Relaxed structures from a DFT study of these cases, among others:
- the reaction Ni(C2H5)* + F* + C2H6(g) → Ni(C2H5)2* + HF(g) at a top Ni atom (originally bonded to 5 F) on NiF2(110)
- the reaction Ni(C2H5)2* → Ni vacancy + Ni(C2H5)2(g) at a top Ni atom (originally bonded to 5 F) on NiF2(110)
- the reaction Ni* + 2 F* → Ni vacancy + NiF2(g) at a top Ni atom (originally bonded to 5 F) on NiF2(110)
- the reaction Ni* + 2 F* + 2 C2H6(g) → Ni vacancy + Ni(C2H5)2(g) + 2 HF(g) at a top Ni atom (originally bonded to 5 F) on NiF2(110)
- the vacancy left by removing a top Ni atom (originally bonded to 5 F) and 2 F on NiF2(110)
- the etch reaction NiF2(s) + 2 C2H6(g) → Ni(C2H5)2(g) + 2 HF(g) of bulk NiF2 (P42/mnm)
- the reaction Ni(C2H5)* + F* + Zn(C2H5)2(g) → Ni(C2H5)2* + ZnF(C2H5)(g) at a top Ni atom (originally bonded to 5 F) on NiF2(110)
- the reaction Ni* + 2 F* + 2 Zn(C2H5)2(g) → Ni vacancy + Ni(C2H5)2(g) + 2 ZnF(C2H5)(g) at a top Ni atom (originally bonded to 5 F) on NiF2(110)

They can include metastable forms and reference structures, such as a clean host or a free molecule. Learned potentials proposed many of the starting structures, and made any amorphous part.

A slab (C4F70H10Ni36, net moment 2 μB), relaxed in r2SCAN+rVV10 with the first 30 atoms held:
120
Lattice="11.2599 0 0 -3.6543 10.6504 0 0 0 30" pbc="T T F"
F 0.008 0.012 6.001
F 8.783 1.787 6
F 6.296 3.562 6.001
F 3.811 5.337 6.001
F 1.325 7.111 6
F -1.161 8.887 6.001
F 2.423 0.765 7.205
Ni 10.013 0.883 7.187
F 6.344 1 7.158
F -0.063 2.54 7.206
Ni 7.528 2.658 7.186
F 3.859 2.776 7.16
F 8.711 4.315 7.204
Ni 5.042 4.434 7.188
F 1.372 4.551 7.16
F 6.225 6.09 7.204
Ni 2.556 6.208 7.188
F -1.113 6.326 7.159
F 3.739 7.865 7.205
Ni 0.071 7.983 7.187
F 7.661 8.101 7.16
F 1.253 9.64 7.204
Ni -2.415 9.759 7.188
F 5.175 9.876 7.16
Ni 4.384 0.884 7.308
Ni 1.899 2.659 7.31
Ni -0.588 4.435 7.309
Ni 8.187 6.209 7.308
Ni 5.702 7.985 7.309
Ni 3.214 9.76 7.309
F 1.298 7.069 8.542
F -1.188 8.848 8.542
F 8.757 1.753 8.559
F 6.271 3.521 8.557
F 3.784 5.294 8.55
F 7.583 10.633 8.551
F 4.42 0.936 9.239
F 5.743 8.021 9.243
F 3.251 9.81 9.243
F 1.889 2.726 9.261
F -0.55 4.468 9.272
F 8.237 6.239 9.25
Ni 0.011 0.028 10.52
Ni 5.636 0.013 10.521
F 2.012 0.185 10.456
Ni 3.143 1.796 10.509
Ni 8.78 1.797 10.534
F -0.489 1.978 10.529
Ni 6.308 3.567 10.531
F 8.303 3.742 10.515
Ni 3.827 5.341 10.518
F 5.834 5.509 10.483
Ni 1.336 7.117 10.504
Ni 6.98 7.111 10.535
F 3.334 7.288 10.459
Ni -1.157 8.894 10.506
Ni 4.477 8.887 10.517
F 0.844 9.066 10.452
F 6.778 1.614 10.588
F 4.307 3.389 10.587
Ni 0.64 3.592 10.633
F 1.822 5.172 10.597
Ni -1.792 5.339 10.574
F -0.658 6.954 10.573
F 8.105 8.727 10.558
F 5.611 10.497 10.584
F 4.351 0.842 11.802
F 1.904 2.586 11.818
F 8.23 6.249 11.83
F 5.676 7.957 11.793
F 3.189 9.718 11.809
F -0.627 4.503 11.948
F 0.065 0.059 12.491
F 8.772 1.841 12.526
F 6.378 3.612 12.528
F 3.913 5.431 12.488
F 1.382 7.225 12.48
F -1.096 8.943 12.493
F 1.499 4.6 13.51
Ni 4.375 0.898 13.734
H 8.449 4.555 13.737
Ni 5.739 7.979 13.727
F 7.693 8.176 13.692
Ni 3.241 9.754 13.74
Ni 10.043 0.895 13.831
F 6.336 0.989 13.764
F -0.047 2.511 13.75
Ni 1.905 2.686 13.768
F 3.903 2.799 13.791
Ni 2.6 6.235 13.803
Ni 8.428 6.33 13.765
Ni 0.103 8.015 13.81
Ni -2.398 9.78 13.849
F 5.204 9.885 13.779
Ni 7.486 2.591 13.874
Ni 5.079 4.479 13.864
F 2.449 0.765 13.996
F 6.199 6.13 13.952
F 3.76 7.887 13.98
F 1.263 9.649 13.965
Ni -0.373 4.56 14.078
C 9.098 4.568 14.686
F 3.761 5.291 15.045
F 1.252 7.027 14.989
F -1.237 8.691 15.012
F 8.681 1.611 15.059
F 6.259 3.47 15.07
H 8.996 3.545 15.065
F 7.6 10.636 15.051
H 2.279 3.824 15.621
H 8.625 6.618 15.558
H 1.134 2.383 15.797
C 8.578 5.517 15.784
C 0.166 4.339 15.938
C 1.366 3.422 16.082
H 7.561 5.266 16.087
H 0.386 5.364 16.24
H -0.667 3.931 16.507
H 9.242 5.47 16.645
H 1.638 3.338 17.141
